When intermetallic Pd2CuGa [P4/mmm, #123] is calculated with HSE06 hybrid DFT, the E_f is -0.63 eV per atom. When the yttrium cobalt arsenide Y2Co5As2 [P4/mmm, #123] (keeping the Y2Co5P2 lattice) is calculated with HSEsol, the net spin moment is 0.57 Bohr magnetons per atom. When In3Ga4N3As4 [R3m] is calculated with PET-OMat-S (machine-learned potential), the lowest q = 0 optical phonon frequency ν_opt (minus sign if imaginary) is 14.39 cm-1. When Br6C18 [Fdd2, #43] (pressurized to 4.5 GPa) is calculated with rVV10, the lowest q = 0 optical phonon frequency ν_opt (minus sign if imaginary) is 23.39 cm-1. When AsHfMn2P [I4mm, #107] is calculated with GGA-PBEsol, the calculated bandgap energy is 0.00 eV. We ran MGGAC on InNbO4 [P2/c] (-2% biaxial strain in the (001) plane) (remark: doubtful) and found that its electron band mass is 2.51 m_e. When AgAl2CuS3Te [Cm, #8] is calculated with HSE06 hybrid DFT, the D_calc is 4.263 g/cm^3 and the mean NN distance is 2.361 Å. When CdHgZn2Te4 [Amm2] (Cm order with 46% unlike pairs) is calculated with r2SCAN meta-GGA, the volume is 31.8 Å³ per atom. When Bi2GeSb2Te7 [P-3m1, #164] (uniaxially strained by -2.25% along [11-20], zero transverse strain) is calculated with HSE06@PBE, the calculated smallest direct gap is 0.359 eV. When the copper cobalt sulfide Cu2CoS3 [Pmmn, #59] is calculated with GGA-PBEsol, the volume is 17.5 Å³ per atom. We ran SCAN on the barium palladium rhodium germanide BaPdRhGe2 [F222, #22] and found that its electronic density of states near the Fermi level (within about 0.4 eV) is 0.517 states/eV per atom. We ran rev-vdW-DF2 on the niobium vanadium bromide NbVBr6 [P-31m, #162] and found that its net spin moment is 0.22 Bohr magnetons per atom. We ran r2SCAN meta-GGA on intermetallic RuIrNi3Al5 [Cm, #8] and found that its calculated bandgap energy is 0.00 eV. We ran r2SCAN meta-GGA on intermetallic LaFeGa3 [I4mm, #107] and found that its net spin moment is 0.54 Bohr magnetons per atom. We ran LAK on the cadmium tin oxide CdSnO3 [R-3c, #167] (+2% equibiaxial strain in (0001)) and found that its median energy of optical excitations is 8.617 eV. We ran r2SCAN meta-GGA on the nickel silver copper oxide NiAg2CuO4 [P2/m, #10] (+1% equibiaxial strain in (001)) and found that its longest Ag bond length in the first coordination shell is 2.084 Å and its strain along the (001) plane normal is -0.485 %.